Task: estimate the PBE result for Na₃LiF₄ in Pm3̄m (remark: doubtful: the cell and its end members may not have kept one structure).
Answer: enthalpy of mixing ΔH_mix from the Fm3̄m end members LiF and NaF 50.17 meV/atom